Simulation summary

A C atom (bonded to 3 H and N; one of 3 alike) of gaseous (tert-butylimido)tris(ethylmethylamido)tantalum (Ta(NtBu)(NEtMe)3) (molecule in vacuo) was studied in r2SCAN ΔSCF on r2SCAN+rVV10 geometries (remark: its lab check passed, but lacked some of these elements), where its core-level C 1s binding energy (from the vacuum level, calibrated to one measured line) equals 290.86 eV, its core-level C 1s binding-energy shift (relative to C bonded to 4 H in gaseous CH4) equals 0.02 eV, its initial-state part of the C 1s shift (relative to C bonded to 4 H in gaseous CH4) equals 1.11 eV and its final-state (screening) part of the C 1s shift (relative to C bonded to 4 H in gaseous CH4) equals -1.09 eV. the elementary step SiBrI* + * → SiI* + Br* on tetragonal WSi2(112) with Si termination was studied in optB88-vdW//rev-vdW-DF2 (remark: not checked against measurements), where its reaction energy (each species adsorbed separately) equals -0.32 eV. the reaction Ru(C2H5)Cp(CO)* → Ru(C2H5)(CO)* + (Cp)* on Ru(0001) was studied in optB88-vdW//rev-vdW-DF2 (remark: this method puts whole depositions too far uphill), where its reaction energy (each species adsorbed separately) equals -0.65 eV. A Zn atom (bonded to 4 O at 1.87 to 2.08 Å) in amorphous In-Zn-O with In:Zn = 5:1 (undefected host, quenched structure no. 2) was studied in DFT-r2SCAN (remark: such values missed their lab check; a learned potential made the glass; the sign means little, as η is near 1), where its quadrupole coupling C_Q of ⁶⁷Zn equals -23.6 MHz and its field-gradient asymmetry η equals 1. one F atom replacing one O atom in amorphous In-Ga oxide (In:Ga atomic ratio 2:1) (n-type limit (EF at the CBM), chemical potentials set by ½F2 and ½O2, original first shell of the O site: Ga at 1.83 Å, In at 2.03 and 2.11 Å) was studied in HSE06 (relaxed in HSE06) (remark: a learned potential made the glass; not checked against measurements; one site in one model; the ion has left its site, so it's more like an interstitial near a neutral vacancy), where its formation energy (charge -1) equals 0.95 eV. SiH3(NEt2) adsorbed on bare TiN(100) (intact molecule, surface coverage 0.86 nm^-2) was studied in rev-vdW-DF2 (remark: the same calculation in r2SCAN+rVV10 missed its lab check), where its adsorption energy (negative if bound) equals -1.57 eV. Within optB88-vdW//rev-vdW-DF2, the surface reaction HfH(ads) → Hf(ads) + H(ads) on Hf/N-terminated HfN(100) (remark: the same calculation in rev-vdW-DF2 missed its lab check; the program warned about an electronic state) is found to have an activation barrier from the adsorbed reactant of 0.92 eV. Within r2SCAN+rVV10//rev-vdW-DF2, the reaction RhCl(CO)2* → Rh(CO)2* + Cl* on Rh(111) precovered with 6.0 H per nm² (1.01 nm² cell) (remark: the same calculation in rev-vdW-DF2 missed its lab check on clean surfaces' barriers; the slab's lower magnetic state isn't used; the top lies below the separated reactants or products) is found to have an activation barrier from the adsorbed reactant of -0.01 eV, an energy of the transition state relative to the gas-phase reactant of -3.91 eV and an energy of the transition state less that on the clean surface, both relative to the gas of -0.03 eV. Within scalar-relativistic r2SCAN, an isolated neutral S–In atom pair (lowest-energy state found, with respect to the isolated atoms) (remark: not checked against measurements; the basis may hold a barely bound electron too tightly) is found to have an interaction energy (0.45 Å apart) of 1938.1 eV. An inhibitor layer of acetic acid (bound by AcOH + H* → C2H3O2* + H2) on Si(100)-(2×1), with one H on each dimer atom (1.18 nm² cell, 0.8 molecules per nm²) was studied in r2SCAN+rVV10 (remark: this layer may not form), where its mean length of the O-Si bonds to the surface equals 1.71 Å, its mean Bader charge of a molecule's largest adsorbed fragment equals -0.87 e and its change in the cell's dipole moment from the uninhibited surface (positive if its positive end points outward) equals 0.30 e Å. Within one-shot HSE06 on r2SCAN+rVV10 orbitals and geometries, a vacuum-separated ZrO2 (001) slab containing 6 cation planes and constructed from the tetragonal structure (space group P42/nmc) (top and bottom surfaces each with 2 H2O added per 26 Å², Miller indices of the 3.6 × 3.6 × 5.2 Å cell) (remark: not checked against measurements; the film left that phase as it relaxed, and what it became depends on the search) is found to have an excess energy per surface area (mean of both faces, relative to the crystal and free H2O at 0 K) of -0.255 J/m² and an energy relative to the bulk monoclinic (P21/c) phase and free H2O at 0 K of 27.9 meV per cation. an isolated neutral Zn–In atom pair (lowest-energy state found, with respect to the isolated atoms) was studied in scalar-relativistic MP2 (remark: not checked against measurements), where its interaction energy (1.4 Å apart) equals 27.52 eV, its interaction energy (1.5 Å apart) equals 18.15 eV, its interaction energy (1.6 Å apart) equals 11.97 eV, its interaction energy (1.8 Å apart) equals 5.067 eV, its interaction energy (2 Å apart) equals 1.983 eV and its interaction energy (2.2 Å apart) equals 0.601 eV. Within PBE0-D3(BJ) on r2SCAN+rVV10 geometries, the reaction Si-O + NH3 → Si-NH2 + H-O of one molecule with one Si-O bond in amorphous SiOCN with 11% H (modelled as Si40O40N18C10H14) (at one 1.65 Å bond picked for a low transition state and for a low product, with the attacked Si bonded to 2 O and 2 N, and the leaving O to 2 Si at an angle of 134° to the bond) (remark: the glass is a bond-switching model) is found to have a computed gap of the cell at Γ (before the molecule comes) of 6.04 eV, a computed gap of the cell at Γ (with the molecule beside it, before it reacts) of 6.04 eV, a computed gap of the cell at Γ (at the transition state) of 6.19 eV and a computed gap of the cell at Γ (in the product) of 6.11 eV. Ni(CH2CHCH2)Cp adsorbed on Ni/Si-terminated NiSi(010) (axes b < a < c) was studied in detailed balance with unit sticking on RPBE//rev-vdW-DF2 (remark: the same calculation in rev-vdW-DF2 missed its lab check on binding energies), where its log10 of the desorption rate constant in s⁻¹ (200 °C) equals 11.8, its log10 of the desorption rate constant in s⁻¹ (300 °C) equals 12.9 and its log10 of the desorption rate constant in s⁻¹ (400 °C) equals 13.6. the gas-phase EI fragmentation pathway IrH(PF3) + e⁻ → Ir(PF3) + H⁺ + 2e⁻ was studied in ωB97M-V//ωB97X-D3(BJ) (remark: not checked against measurements; includes a large, rough spin-orbit shift), where its thermochemical threshold energy at 0 K equals 16.10 eV. Within HSE06 on r2SCAN geometries, Sb replacing In at the I2 fault, (0001) plane, in indium nitride (space group P63mc) (defect charge of 0) (remark: not checked against measurements; the reference site may not be converged; the charge may not stay on the guest) is found to have a segregation energy (on the site nearest the fault plane, negative if bound) of -0.016 eV and a segregation energy (on the lowest site near the fault, negative if bound) of -0.130 eV. Within DFT-r2SCAN, glide on (10-10) with slip vector 1/3[-12-10] in cadmium (space group P63/mmc) is found to have a slip vector length of 2.962 Å. An In atom (neighbours O at 1.98, 2.05, 2.11 and 2.20 Å; nearest metal Zn at 3.26 Å; 2.74 Å from the defect) at interstitial H (charge 0; as H on metal; nearest metals Zn at 1.8 Å, In at 2.7 Å, In at 3.0 Å, Zn at 3.4 Å and Zn at 3.5 Å) in low-density amorphous structure of InGaZnO4 at 5.24 grams per cubic centimetre was studied in DFT-r2SCAN (remark: a learned potential made the glass; this form is never the stable one in HSE06), where its net s spin on the atom (in its PAW sphere) equals -0.003 electrons, its net p spin on the atom (in its PAW sphere) equals -0.003 electrons and its net d spin on the atom (in its PAW sphere) equals 0.000 electrons. an isolated neutral N–Ca atom pair (lowest-energy spin-unrestricted solution found) was studied in scalar-relativistic r2SCAN, where its expectation value of S² (0.1 Å apart) equals 3.75, its expectation value of S² (0.125 Å apart) equals 3.75, its expectation value of S² (0.15 Å apart) equals 3.75, its expectation value of S² (0.2 Å apart) equals 3.75, its expectation value of S² (0.25 Å apart) equals 3.75 and its expectation value of S² (0.3 Å apart) equals 0.75. An O atom (bonded to 4 In; 2.81 Å from the defect) at an O vacancy (charge 0; the missing O was bonded to 3 In; nearest metals In at 1.7 Å, In at 2.1 Å, In at 2.3 Å, In at 3.3 Å and In at 4.0 Å) in In2O3 (amorphous) was studied in LAK on r2SCAN geometries (remark: such values missed their lab check; a learned potential made the glass; the structure isn't a minimum in HSE06; it may ionize in a larger cell; the sign means little, as η is near 1), where its quadrupole coupling C_Q of ¹⁷O equals -3.68 MHz. Cr migration by the interstitial mechanism in HfO2 (space group Pca21) (path: the lowest for long-range travel along one line, charge +3) was studied in DFT-r2SCAN (remark: the supercell may bias an open shell's anisotropy; not checked against measurements), where its slope of the migration barrier with tensile biaxial strain in the (001) plane equals 104 meV/% and its slope of the migration barrier with tensile strain under uniaxial stress along [100] equals 81 meV/%. PH* → H* + P* on Al/Co-terminated CoAl(110) was studied in RPBE//rev-vdW-DF2 (remark: the saddle is mainly another motion than the bond's breaking), where its activation barrier from the adsorbed reactant equals 0.39 eV. Within PBE0-D3(BJ)//ωB97X-D3(BJ), the reaction AlHI(g) + e⁻ → AlH(g) + I⁻(g) (remark: not checked against measurements) is found to have a thermochemical threshold energy at 0 K of -0.58 eV. Within DFT-r2SCAN, an O atom (bonded to 1 In and 2 Ga; to 1 In and 3 Ga without the defect; 2.14 Å from the defect) at an O vacancy holding two H (charge +2; as one H on metal and a hydroxyl; the missing O was bonded to 2 In and 1 Ga; nearest metals In at 2.1 Å, In at 2.4 Å, Ga at 2.4 Å, Ga at 3.2 Å and Zn at 3.5 Å) in amorphous 3:1:2 indium-gallium-zinc oxide (remark: not checked against measurements; a learned potential made the glass; without the cell's charged background, about 0.2 eV higher per unit of positive charge; with the core hole its sign may differ) is found to have an initial-state O 1s binding-energy shift (relative to its element's mean in the defect-free film) of -0.06 eV and an initial-state O 1s binding-energy shift (relative to the same atom without the defect) of 0.27 eV. C2* → 2 C* on the Mo(321) surface was studied in rev-vdW-DF2 (remark: this method missed its lab check), where its activation barrier from the adsorbed reactant equals 1.63 eV. Within r2SCAN+rVV10, the reaction H* + H* → H2(g) (recombinative desorption) at the two atoms of one dimer (Si-H and Si-H) on otherwise clean Si(001) 2×1 surface with one P atom in the nearest equivalent outermost-layer site not bonded to the site (2.36 nm² surface cell) (remark: not checked against measurements) is found to have a reaction energy (to the separated products) of 2.13 eV, a reaction energy (to the adsorbed products, before desorption) of 2.08 eV and a desorption energy of the gaseous product of 0.05 eV. Within LAK on r2SCAN geometries, an O atom (bonded to 1 In, 1 Ga and 1 Zn; 2.51 Å from the defect) at an O vacancy holding one H (charge +1; as H on metal; the missing O was bonded to 3 Ga; nearest metals Ga at 1.7 Å, Ga at 1.9 Å, Ga at 2.0 Å, Zn at 3.5 Å and Zn at 3.5 Å) in amorphous 1:3:2 indium-gallium-zinc oxide (remark: such values missed their lab check; a learned potential made the glass) is found to have a quadrupole coupling C_Q of ¹⁷O of 5.17 MHz. Within r2SCAN+rVV10, the reaction Cu(NMe3)* + NMe3(g) → Cu(NMe3)2* at a top Cu atom (originally bonded to 4 Cl) on CuCl2 (001) (1.67 nm² surface cell) (remark: not checked against measurements; a lower magnetic state may exist; a state may be metastable) is found to have a reaction energy of the ligand's uptake of -0.04 eV. the gas-phase reaction AlCl2(OEt) → AlCl2(OH) + C2H4 was studied in ωB97M-V//PBE0-D3(BJ) (remark: not checked against measurements), where its reaction enthalpy at 298 K equals 53.2 kJ/mol, its Gibbs energy of reaction at 298 K and 1 bar equals 9 kJ/mol, its Gibbs energy of reaction at 500 K and 1 bar equals -24 kJ/mol and its Gibbs energy of reaction at 700 K and 1 bar equals -57 kJ/mol. BiK2Sn (space group Pbcm) (at the r2SCAN equilibrium geometry, lattice constants ordered c < a < b) was studied in PBEsol + Boltzmann transport with a constant mean free path (remark: not checked against measurements; without dispersion, so weakly bound layers or chains may lie too far apart), where its transverse orbital magnetoresistance Δρ/ρ (averaged over three axes, with field times mean free path at 100 T nm) equals 2.4 %, its transverse orbital magnetoresistance Δρ/ρ (averaged over three axes, with field times mean free path at 1000 T nm) equals 69 %, its longitudinal orbital magnetoresistance Δρ/ρ (averaged over three axes, with field times mean free path at 100 T nm) equals 0.66 % and its longitudinal orbital magnetoresistance Δρ/ρ (averaged over three axes, with field times mean free path at 1000 T nm) equals 5.4 %. Within ωB97X-D3(BJ), the vapor-phase conversion of Co(CH2CHCH2)(CO)2 into CoH(CH2CHCH2)(OH)(CO)2 via H2O oxidative addition is found to have an activation entropy at 298 K and 1 bar (from separated reactants, singlet path) of -149.2 J/(mol K) and a zero-point contribution to the activation enthalpy (from separated reactants, singlet path) of -0.8 kJ/mol. ZnO(10-10)-supported Au_5 (clean surface, wurtzite phase) (putative global minimum, unreacted with the surface) was studied in rev-vdW-DF2 (remark: the same calculation in r2SCAN+rVV10 missed its lab check; a larger cell may hold a lower, longer shape), where its binding energy per atom against isolated adatoms (positive if bound) equals 0.94 eV, its energy to detach one atom as an isolated adatom equals 0.75 eV, its energy per atom relative to the bulk metal equals 0.95 eV, its binding energy per atom against free atoms (positive if bound) equals 2.42 eV and its energy to split into adsorbed clusters of 3 and 2 atoms equals 0.77 eV.